Computed values

Ta4Mo3 (space group C2/m), (100) surface, 5.1 Å film; optB86b-vdW (remark: doubtful: it includes the strain energy of another functional's geometry); surface energy: 3.2 J/m²
Ti4SnSiN2 (space group P-6m2), Cl substituting for N, 1 in 8; DFT-LDA; density of states within about 0.4 eV of the Fermi level: 0.653 states/eV per atom
Fe₅Co₇ (space group #156), ruthenium dopant on an iron site (site 5 of 5), Ru doping level: 20%; PBEsol+DMFT; largest lasting moment of a d shell in the paramagnet: 1.331 μB; largest instantaneous moment of a d shell: 2.213 μB
SnSiTe₃ (space group #162), 2D sheet, 1-layer-thick film; r²SCAN+rVV10; cleavage energy: 0.3 J/m²
triuranium octoxide (U₃O₈) (space group #65), (100) facet, film thickness 3.5 Å; r2SCAN meta-GGA (remark: doubtful: the cell isn't fully relaxed); surface energy: 0.8 J/m²
VGaO₃ (space group #63); optB88-vdW (remark: not the ground state); magnetic moment: 0.4 μB per atom
Ir2CoZn (space group I-4m2), (100) surface, 9.2 Å film; r2SCAN meta-GGA; mean distance to the nearest neighbour: 2.564 Å; distance between the film's outermost nuclei: 7.692 Å; shortest distance between two atoms: 2.512 Å
orthorhombic germanium monosulfide, copper dopant on a germanium site, 1/16 substitution; HSE06 hybrid DFT; calculated widest gap near the Fermi level: 1.596 eV; calculated gap between filled and empty levels: 0.000 eV; vs experiment: undoped GeS (Pnma): band gap 1.6 eV
Cs2LiFeCl6, (110) film, about 14 Å thick, with Br for the outermost Cl; DFT-LDA; largest spin moment on one atom: 3.809 μB
Lu₆IrO₁₂ (space group #148); optB88-vdW; magnetic moment: 0.2 μB per atom
La₃PAs₂(001) surface (space group #71), film thickness 19.3 Å; BEEF-vdW; work function: 3.8 eV
SnPb₂Cd₂S₅ (space group #8); LDA (VWN) (remark: doubtful: it includes the strain energy of another functional's geometry); energy of mixing from Pb3Cd2S5 and Sn3Cd2S5 in the C2/m structure: 2.537 meV/atom
GeAs₂Te₄ (space group #166), vanadium dopant on a tellurium site (3-fold site), 1/16 substitution; PBEsol+SOC (remark: doubtful: the moment doesn't fit the electron count, so bands are partly filled on this k-mesh); net spin moment of the cell: 2.112 μB; largest spin moment on one atom: 2.031 μB; largest orbital moment on one atom, in size: 0.066 μB
LiBaP (space group P63/mmc), (11-20) surface, 11.2 Å film; HSE06 hybrid DFT; electron affinity: 2.0 eV
TiVZn₄ (space group #123); r2SCAN meta-GGA; lattice constant a: 2.750 Å; lattice constant c: 11.15 Å; density: 7.094 g/cm³; mean distance to the nearest neighbour: 2.665 Å; shortest distance between two atoms: 2.641 Å
Mg₅La₂Y(110) surface (space group #139), film thickness 10.3 Å; DFT (PBEsol); density of states within about 0.2 eV of the Fermi level: 0.801 states/eV per atom